| Compound | Space group | Method | Result |
|---|---|---|---|
| ordered Sr0.5Ca1.5Bi3 | C2 | PBEsol | Ca–neighbour distance averaged over the 8 closest atoms 3.395 angstrom; Sr–neighbour distance averaged over the 8 closest atoms 3.461 angstrom |
| BaCaSnF8 | Cm | r²SCAN | Ca–neighbour distance averaged over the 8 closest atoms 2.430 angstrom; Ba–neighbour distance averaged over the 8 closest atoms 2.650 angstrom |